DFT results

We ran r²SCAN on ordered Ge₀.₂₅Si₀.₇₅ (Cc, monoclinic) and found that its shortest distance from Si to its first shell of neighbours is 2.317 Å and its longest distance from Si to its first shell of neighbours is 2.446 Å.
We ran HSE06 on CGeSiSn (Cc, monoclinic) and found that its shortest distance from Si to its first shell of neighbours is 1.923 Å and its longest distance from Si to its first shell of neighbours is 1.923 Å.